Calculated properties

With DFT-PBEsol, we obtain for the (0001) surface of HfZr3SnB2N2 (space group P63mc) a surface formation energy of 1.96 J m-2. With DFT (r2SCAN), we obtain for the (02-1) MoNaSeS surface (space group P-1) (remark: may be polar) a surface formation energy of 0.65 J m-2. Calculations on the (001) Cu2NaKTeS surface (space group Pmmn) with DFT (r2SCAN) yield a surface formation energy of 0.09 J m-2. Calculations on the (110) surface of V5S8 (space group C2/m) with DFT (r2SCAN) yield a surface formation energy of 0.45 J m-2. Calculations on the (10-2) surface of Ge5NbOF15 (space group P1) with r2SCAN+rVV10 yield a surface formation energy of 0.17 J m-2. Calculations on the (20-1) V2Ca3O8 surface (space group C2/m) with DFT (r2SCAN) yield a surface formation energy of 0.70 J m-2. With r2SCAN+rVV10, we obtain for the (10-1) Zr4YO9 surface (space group P1) a surface formation energy of 1.06 J m-2. With DFT (r2SCAN), we obtain for the (11-2) InAs3O9 surface (space group Cc) a surface formation energy of 0.81 J m-2. With r2SCAN+D4, we obtain for the (110) surface of Nb2TeBr3 (space group C2/m) a surface formation energy of 0.18 J m-2. Calculations on the (0001) surface of Mg2PtGa (space group P63/mmc) with DFT (r2SCAN) yield a surface formation energy of 0.87 J m-2. With DFT (r2SCAN), we obtain for the (100) Rb2CsSeF surface (space group Pna2_1) a surface formation energy of 0.20 J m-2. Calculations on the (103) Mg3MoO12S2 surface (space group I4_1/amd) with DFT (r2SCAN) yield a surface formation energy of 0.23 J m-2. With DFT (r2SCAN), we obtain for the (121) inverse perovskite Ba3SiO surface (remark: perhaps lowered by a distortion) a surface formation energy of 0.49 J m-2. Calculations on the (110) Ta2O5 surface (space group I4/m) with DFT (r2SCAN) yield a surface formation energy of 0.91 J m-2. Calculations on the (301) SnGe4Si5 surface (space group I-4) with DFT (r2SCAN) (remark: may be polar) yield a surface formation energy of 1.29 J m-2. With DFT (r2SCAN), we obtain for the (10-11) Mn4GeSi3 surface (space group R3) a surface formation energy of 1.58 J m-2. Calculations on the (001) ZnPt2 surface (space group Pmma) with DFT-PBEsol yield a surface formation energy of 1.71 J m-2. With r2SCAN+U+rVV10, we obtain for the (001) VTiO4 surface (space group C2/m) a surface formation energy of 0.84 J m-2. Calculations on the (201) surface of Cs2NH2 (space group C2) with r2SCAN+rVV10 yield a surface formation energy of 0.12 J m-2. With DFT-PBEsol, we obtain for the (221) surface of LiZrIrSi (space group F-43m) (remark: may be polar) a surface formation energy of 2.09 J m-2. Calculations on the (001) Nb35MnN18 surface (space group Cm) with DFT (r2SCAN) yield a surface formation energy of 2.76 J m-2. Calculations on the (201) surface of WMo2Ni3Pd3 (space group Pbcm) (no spin) with DFT (r2SCAN) yield a surface formation energy of 2.57 J m-2. With r2SCAN+rVV10, we obtain for the (010) WLaB4 surface (space group Pbam) a surface formation energy of 2.36 J m-2. Calculations on the (331) surface of γ-CuBr (space group F-43m) with r2SCAN+rVV10 (remark: may be polar) yield a surface formation energy of 0.25 J m-2. With r2SCAN+rVV10, we obtain for the (201) Zn4CaSe5 surface (space group P2_13) a surface formation energy of 0.59 J m-2. With DFT (r2SCAN), we obtain for the (023) PtY4S2 surface (space group Cmcm) a surface formation energy of 0.99 J m-2. Calculations on the (01-15) Al2SiO surface (space group R-3m) with DFT (r2SCAN) (remark: perhaps lowered by a distortion) yield a surface formation energy of 1.20 J m-2. With DFT (r2SCAN), we obtain for the (30-31) CaCu5-type Ni5Th surface a surface formation energy of 2.15 J m-2. Calculations on the (100) surface of Cu4Se5S (space group Pmmn) with DFT (r2SCAN) yield a surface formation energy of 0.28 J m-2. With DFT (r2SCAN), we obtain for the (221) surface of PtCu3 (space group Pm-3m) a surface formation energy of 1.82 J m-2. With DFT (r2SCAN), we obtain for the (111) surface of Tl3Sc5O12 (space group P1) a surface formation energy of 0.87 J m-2. Calculations on the (104) Pd3Ni surface (space group P4/nmm) with DFT (r2SCAN) yield a surface formation energy of 1.62 J m-2.